Calculated properties

When an O atom (neighbours Ga at 1.84 Å (which has 4 O), Ga at 1.89 Å (5 O), In at 2.14 Å (6 O)) in amorphous InGaZnO4 (defect-free, quenched sample 7, 1 eV broadening, energy scale calibrated to ZnO's measured peak) is calculated with LAK with a full core hole on r²SCAN geometries (remark: such values missed their lab check; a learned potential made the glass), the O K-edge XANES onset energy at σ = 0.25 Mb is 532.66 eV, the intensity-weighted mean energy of the O K-edge absorption (528–548 eV) is 538.58 eV, the O K-edge NEXAFS peak position (1st of 3) is 535.5 eV, the energy position of oxygen K-edge XANES peak 2 of 3 is 538.2 eV and the energy of the 3rd of 3 absorption maxima at the oxygen K edge is 541.7 eV.